Simulation summary

Nb [#229]; r2SCAN meta-GGA; B0 175 GPa [measured: bulk modulus 170.2 GPa (298 K, isothermal)]
Hf [#194]; r2SCAN meta-GGA; B0 110 GPa [measured: Hf (phase not stated): bulk modulus 109 GPa (measurement temperature between 1 and 300 K)]